{"compound": "clean β-Ga₂O₃(010) surface", "system": "surface Ga atom (bonded to 3 O, and to F of the adsorbate; 0.1 Å below the adsorbate-free surface's top heavy atom; one of 3 alike) beside intact adsorbed MoF6, θ = 0.73 nm⁻²", "method": "r2SCAN ΔSCF on r2SCAN+rVV10 geometries", "remark": "its lab check passed, but had no case like this; the surface is metastable, as it has a lower form; partly dissociated, with a bond stretched by over 18%; at best metastable, as a reacted form is lower; a bond of the surface opens", "core-level Ga 2p3/2 binding-energy shift (relative to the substrate's own line) [eV]": -0.09, "initial-state part of the Ga 2p3/2 shift (relative to the substrate's own line) [eV]": -0.27, "final-state (screening) part of the Ga 2p3/2 shift (relative to the substrate's own line) [eV]": 0.18}
{"compound": "clean Cu₂O(111)", "system": "Ga atom (in C4H10Ga; bonded to 2 C, and to 2 O of the surface) of reacted GaEt3 (split into C4H10Ga (on O) and C2H5CuO (with CuO from the slab, with no bond to the surface)), θ = 0.81 nm⁻²", "method": "PBEsol ΔSCF on r2SCAN+rVV10 geometries", "remark": "not checked against measurements; another termination may be more stable; the surface is metastable, as it has a lower form; includes a rearrangement of the slab; other products may be lower", "core-level Ga 2p3/2 binding-energy shift (relative to Ga bonded to 3 C in gaseous GaEt3) [eV]": -0.90}
{"compound": "clean In₀.₅Ga₀.₅As(110)", "system": "surface Ga atom (bonded to 3 As, and to O of the adsorbate; 0.6 Å below the adsorbate-free surface's top heavy atom) beside intact adsorbed RuO4, θ = 0.69 nm⁻²", "method": "r2SCAN ΔSCF on r2SCAN+rVV10 geometries", "remark": "its lab check passed, but had no case like this; the alloy is an ordered stand-in; a bond of the surface opens", "core-level Ga 2p3/2 binding-energy shift (relative to the substrate's own line) [eV]": -0.12, "initial-state part of the Ga 2p3/2 shift (relative to the substrate's own line) [eV]": -0.41, "final-state (screening) part of the Ga 2p3/2 shift (relative to the substrate's own line) [eV]": 0.29}
{"compound": "clean GaAs(110)", "system": "surface Ga atom (bonded to 3 As, and to N of the adsorbate; 0.2 Å below the adsorbate-free surface's top heavy atom; one of 2 alike) beside intact adsorbed Zr(NMe2)4, θ = 0.74 nm⁻²", "method": "r2SCAN ΔSCF on r2SCAN+rVV10 geometries", "remark": "its lab check passed, but had no case like this", "core-level Ga 2p3/2 binding-energy shift (relative to the substrate's own line) [eV]": -0.01, "initial-state part of the Ga 2p3/2 shift (relative to the substrate's own line) [eV]": -0.26, "final-state (screening) part of the Ga 2p3/2 shift (relative to the substrate's own line) [eV]": 0.25}
{"compound": "clean GaN(10-10)", "system": "surface Ga atom (bonded to 3 N, and to O of the adsorbate; level with the adsorbate-free surface's top heavy atom; Ga-N 1.85 to 1.98 Å, Ga-adsorbate O 1.89 Å) beside reacted hexafluoroacetylacetone (enol) (split into C5HF6O2 (on Ga and N) and H (on N)), θ = 1.01 nm⁻²", "method": "r2SCAN ΔSCF on r2SCAN+rVV10 geometries", "remark": "its lab check passed, but had no case like this; other products may be lower", "core-level Ga 2p3/2 binding-energy shift (relative to the substrate's own line) [eV]": 0.03, "initial-state part of the Ga 2p3/2 shift (relative to the substrate's own line) [eV]": -0.29, "final-state (screening) part of the Ga 2p3/2 shift (relative to the substrate's own line) [eV]": 0.32}
{"compound": "hydroxylated wurtzite ZnO(0001), with 5.6 bridging OH per nm²", "system": "Ga atom (in C4H12GaN2; bonded to 2 N, and to 2 O of the surface) of the adsorbed product of the step O-H* + Ga(NMe2)3 → O-Ga(NMe2)2* + HNMe2, coverage 0.92 per nm²", "method": "HSE06 ΔSCF on r2SCAN+rVV10 geometries", "remark": "not checked against measurements; the slab has an unscreened polarization field; the product may have lower forms", "core-level Ga 2p3/2 binding-energy shift (relative to Ga bonded to 3 N in gaseous Ga(NMe2)3) [eV]": -3.06}